Calculated properties

| compound | case | functional | remark | result |
|---|---|---|---|---|
| an O vacancy near the interface of amorphous Hf0.5Zr0.5O2 on amorphous SiO2 | 2.7 Å into the amorphous Hf0.5Zr0.5O2 from interface 1, at a site bonded to 2 Hf + 1 Zr | TASK | one site in one model; includes a wider rearrangement of the stack; not converged with the cell's size; a lower structure may be missing; the same calculation in HSE06 missed its lab check | effective correlation energy U (charge +1) -0.49 eV |
| interstitial O in amorphous In-Ga-Zn oxide (In:Ga:Zn = 2:3:1) | at a site where it rests at charge 0 as a peroxide ion, with O bonded to In at 2.11 Å, In at 2.17 Å, and O bonded to In at 2.12 Å, In at 2.12 Å | DD-PBE0 | a learned potential made the glass; not checked against measurements, and a related check on crystals missed; a single hole may be bound too weakly; one site in one model; a lower form of another sort isn't counted | effective correlation energy U -0.65 eV |
| N_O in amorphous In-Ga-Zn-O (In:Ga:Zn = 2:1:2) | 3-fold O site, pre-defect distances 1.78/1.91 Å to Ga and 2.15 Å to In | HISS | a learned potential made the glass; not checked against measurements, and a related check on crystals missed; a single hole may be bound too weakly; one site in one model | effective correlation energy U 0.49 eV |
| interstitial oxygen near the interface between amorphous Al2O3 and the underlying amorphous InGaZnO4 | 5.3 Å into the amorphous InGaZnO4 from interface 2, bonded to 1 Ga + 1 O + 1 Zn at charge +2, bonded to 1 Ga + 2 In at charge -2 | HSE | one site in one model; not converged with the cell's size; its depth differs with its charge; this method missed its lab check | effective correlation energy U (charge -1) -0.69 eV |
| silicon vacancy (V_Si) in the vicinity of the Si(001)-HfO2 interface | 0.3 Å into the Si from interface 1, the upper (001) face of Si against HfO2, at a site bonded to 2 O + 2 Si | HSE | one site in one model; includes a wider rearrangement of the stack; not converged with the cell's size; this method missed its lab check | effective correlation energy U (charge -1) -0.62 eV; effective correlation energy U (charge -2) 0.75 eV |
| O_i in a-Ga2O3 | at the position where it settles into a peroxide moiety at charge 0, one O bridging Ga atoms at 1.88 and 2.08 Å, the other bridging Ga atoms at 1.88 and 2.01 Å | HISS | a learned potential made the glass; not checked against measurements, and a related check on crystals missed; a single hole may be bound too weakly; one site in one model; a lower form of another sort isn't counted | effective correlation energy U -0.91 eV |
| O3≡Si• dangling bond near the SiO2/Si0.5Ge0.5(001) interface, with the Si0.5Ge0.5 pseudomorphically strained to Si | within non-crystalline SiO2, 3.2 Å from interface no. 2 | TASK | one site in one model; the same calculation in HSE06 missed its lab check | effective correlation energy U (charge 0) 1.78 eV |
| N_O in amorphous In-Ga-Zn-O (In:Ga:Zn = 3:1:1) | O site with Zn–O = 2.07 Å and In–O = 2.12, 2.16, 2.22 Å before defect formation | HISS | a learned potential made the glass; not checked against measurements, and a related check on crystals missed; a single hole may be bound too weakly; one site in one model | effective correlation energy U -0.47 eV |
| interstitial O in a non-crystalline In-Ga-Zn mixed oxide (In:Ga:Zn = 1:1:2 by moles of metal) | site that forms a peroxide in charge state 0, with one O bonded to Zn at 1.96 Å and In at 2.16 Å and the other to Zn at 2.00 and 2.25 Å | DD-PBE0 | a learned potential made the glass; not checked against measurements, and a related check on crystals missed; a single hole may be bound too weakly; one site in one model | effective correlation energy U -1.02 eV |
| interstitial O2 in amorphous InGaZnO_x (In:Ga:Zn = 1:3:2) | site by a void, relaxed structure for q = 0: triplet O2, zero metal coordination on each O | HISS | a learned potential made the glass; not checked against measurements, and a related check on crystals missed; one site in one model | effective correlation energy U -0.68 eV |
| an N vacancy near the interface of Si3N4 on the polar faces of Al0.25Ga0.75N | 4.0 Å into the amorphous Si3N4 from interface 2, the N face, (000-1), of Al0.25Ga0.75N against Si3N4, at a site bonded to 3 Si | TASK | one site in one model; the same calculation in HSE06 missed its lab check | effective correlation energy U (charge +1) 2.65 eV |
| V_N defect in the interface region of SiO2 on GaN(1-100) | z = 0.6 Å into GaN, with z = 0 at interface 2, site surrounded by 3 Ga and 1 Si nearest neighbours | TASK | one site in one model; the defect moves or rebonds away from this site; includes a wider rearrangement of the stack; not converged with the cell's size; the same calculation in HSE06 missed its lab check | effective correlation energy U (charge +2) -0.29 eV; effective correlation energy U (charge +1) 1.56 eV |
| As vacancy close to the interface between Al2O3 and the cation-terminated (001) surface of In0.5Ga0.5As | in the In0.5Ga0.5As slab, 7.9 Å away from its lower cation-terminated (001) boundary with Al2O3 (interface no. 2), bonded neighbours 2 Ga and 2 In | HISS | one site in one model; the same calculation in HSE06 missed its lab check | effective correlation energy U (charge +2) -0.55 eV; effective correlation energy U (charge +1) 1.42 eV; effective correlation energy U (charge 0) -0.09 eV |
| N on O's site in amorphous In-Ga oxide (In:Ga = 1:1) | at an O site originally bonded to Ga at 1.84 Å, Ga at 1.85 Å, In at 2.18 Å | HISS | a learned potential made the glass; not checked against measurements, and a related check on crystals missed; a single hole may be bound too weakly; one site in one model | effective correlation energy U 0.82 eV |
| hole-induced peroxide defect (self-trapped holes, net charge +2) in amorphous InGaZnO4 generated by melt quenching at 270 K/ps | on atoms within a few Å of an O site at the top of the valence band, originally bonded to Zn at 1.95 Å, In at 2.10 Å, Ga at 2.12 Å, Ga at 2.13 Å | HSE06 (relaxed in HSE06) | a learned potential made the glass; not checked against measurements, and a related check on crystals missed; one site in one model; includes a lasting rearrangement of the glass; the glass itself moved as HSE06 relaxed it | effective correlation energy U 0.05 eV |
| peroxide defect (q = +2) formed by hole self-trapping in amorphous In-Ga oxide with In:Ga = 3:1 | in the few-Å vicinity of a VBM O atom, initially threefold coordinated (Ga 1.90 Å, In 2.13 Å, In 2.18 Å) | HISS | a learned potential made the glass; not checked against measurements, and a related check on crystals missed; a single hole may be bound too weakly; one site in one model; includes a lasting rearrangement of the glass | effective correlation energy U -0.66 eV |
| interstitial O2 in amorphous InGaZnO_x (In:Ga:Zn = 2:1:3) | site: beside a void, species at charge 0: triplet O2, metal bonds: Zn at 2.15 Å for one O, none for the other O | HSE06 (relaxed in HSE06) | a learned potential made the glass; not checked against measurements, and a related check on crystals missed; one site in one model | effective correlation energy U 0.69 eV |
| N vacancy in the near-interface region of a SiO2/Si3N4 heterostructure | 0.3 Å from interface 2 in a-Si3N4, coordinated by 3 Si | r²SCAN | one site in one model; the same calculation in HSE06 missed its lab check | effective correlation energy U (charge 0) -1.16 eV |
| interstitial O in a non-crystalline In-Ga-Zn mixed oxide (In:Ga:Zn = 5:1:3 by moles of metal) | at a site where it rests at charge 0 as a peroxide ion, with O bonded to In at 2.17 Å, In at 2.21 Å, and O bonded to Zn at 2.00 Å, Zn at 2.07 Å, Zn at 2.19 Å | HSE | a learned potential made the glass; not checked against measurements, and a related check on crystals missed; a single hole may be bound too weakly; one site in one model | effective correlation energy U -0.20 eV |
| self-trapped holes (a peroxide at charge +2) in amorphous In-Zn oxide (In:Zn = 1:2) | on atoms within a few Å of an O site at the top of the valence band, originally bonded to Zn at 1.87 Å, Zn at 1.90 Å, Zn at 1.92 Å | r²SCAN | a learned potential made the glass; not checked against measurements, and a related check on crystals missed; a single hole may be bound too weakly; one site in one model; the holes would rather be in the valence band | effective correlation energy U 0.08 eV |
| vacant Si site near the interface between a SiO2 overlayer and Si0.75Ge0.25(110) constrained to the in-plane lattice of Si | z = 4.5 Å into Si0.75Ge0.25, with z = 0 at interface 2, site surrounded by 1 Ge and 3 Si nearest neighbours | HSE | one site in one model; a nearby site is lower; a lower state of another sort isn't counted; a broken-symmetry spin state; this method missed its lab check | effective correlation energy U (charge -1) 0.36 eV |
| molecule of O2 occupying an interstice in an amorphous oxide of In and Ga in the atomic ratio 1:5 | site by a void, relaxed structure for q = 0: triplet O2, zero metal coordination on each O | r²SCAN | a learned potential made the glass; not checked against measurements, and a related check on crystals missed; one site in one model; includes a lasting rearrangement of the glass | effective correlation energy U 0.30 eV |
| V_C near SiO2/4H-SiC on the polar (0001) and (000-1) faces | within the 4H-SiC layer, 3.8 Å from its Si-polar (0001) face adjoining SiO2 at interface 1, site bonded to 4 Si | HISS | one site in one model; the same calculation in HSE06 missed its lab check | effective correlation energy U (charge +1) 0.23 eV; effective correlation energy U (charge 0) 1.07 eV; effective correlation energy U (charge -1) 0.00 eV |
| interstitial hydrogen near the interface between amorphous HfO2 and the underlying amorphous InGa3Zn2O8 | distance to interface 2 = 0.6 Å, in a-InGa3Zn2O8, CN(O) = 1 at q = +1, CN(Ga) = 1 and CN(Hf) = 1 at q = -1 | TASK | one site in one model; the same calculation in HSE06 missed its lab check | effective correlation energy U (charge 0) -4.68 eV |
| interstitial O in a non-crystalline In-Ga-Zn mixed oxide (In:Ga:Zn = 3:2:1 by moles of metal) | peroxo site, q = 0 geometry: d(O–Ga) = 1.86 Å, d(O–In) = 2.18 Å, d(O′–Ga) = 2.16 Å, d(O′–In) = 2.17 Å | r²SCAN | a learned potential made the glass; not checked against measurements, and a related check on crystals missed; a single hole may be bound too weakly; one site in one model; includes a lasting rearrangement of the glass | effective correlation energy U -0.34 eV |
| interstitial H near the interface of SiO2 on Si(001) (model 2) | 7.3 Å into the Si from interface 1, bonded to 2 Si at charge +1, bonded to 1 Si at charge -1 | TASK | one site in one model; its depth differs with its charge; the same calculation in HSE06 missed its lab check | effective correlation energy U (charge 0) -0.15 eV |
| N on O's site in amorphous In-Zn oxide (In:Zn = 2:1) | at an O site originally bonded to In at 2.09 Å, In at 2.09 Å, In at 2.12 Å | r²SCAN | a learned potential made the glass; not checked against measurements, and a related check on crystals missed; a single hole may be bound too weakly; one site in one model; includes a lasting rearrangement of the glass | effective correlation energy U 0.13 eV |
| oxygen vacancy near the a-HfO2/a-Al2O3 interface | 5.2 Å from interface 2 in a-HfO2, coordinated by 4 Hf | r²SCAN | one site in one model; the same calculation in HSE06 missed its lab check | effective correlation energy U (charge 0) 1.02 eV |
| peroxide defect (q = +2) formed by hole self-trapping in amorphous In-Zn oxide with In:Zn = 1:3 | on atoms within a few Å of an O site at the top of the valence band, originally bonded to Zn at 1.96 Å, Zn at 2.03 Å, In at 2.17 Å, In at 2.18 Å | HISS | a learned potential made the glass; not checked against measurements, and a related check on crystals missed; a single hole may be bound too weakly; one site in one model; a lower form of another sort isn't counted | effective correlation energy U -0.75 eV |
| V_O near the interface of m-HfO2 (001) over amorphous SiO2 | 0.2 Å into the monoclinic HfO2 from interface 1, at a site bonded to 2 Hf + 1 Si | HISS | one site in one model; the same calculation in HSE06 missed its lab check | effective correlation energy U (charge 0) 2.72 eV; effective correlation energy U (charge -1) 0.28 eV |
| oxygen vacancy near the a-Al2O3/a-In3GaZn2O8 interface | mixed Al/In coordination (2 Al, 1 In), 2.0 Å inside a-Al2O3 from interface 1 | HISS | one site in one model; a nearby site is lower; a lower state of another sort isn't counted; includes a wider rearrangement of the stack; not converged with the cell's size; a lower structure may be missing; the same calculation in HSE06 missed its lab check | effective correlation energy U (charge +1) -1.15 eV |
| O interstitial in amorphous In-Ga-O (In:Ga = 1:2) | where, in charge state 0, a peroxide bond joins an O lying 1.97 and 1.99 Å from two Ga atoms to an O lying 2.13 Å from Ga and 2.23 Å from In | HISS | a learned potential made the glass; not checked against measurements, and a related check on crystals missed; a single hole may be bound too weakly; one site in one model | effective correlation energy U -1.27 eV |